| compound | symmetry | system | theory | electronic DOS in a window of about ±0.4 eV centered on the Fermi energy [states/eV per atom] |
|---|---|---|---|---|
| Al3Cu2NiZr3 | P31m | Fe replacing Cu (FeCu), 1 out of 6 | r²SCAN+rVV10 | 0.573 |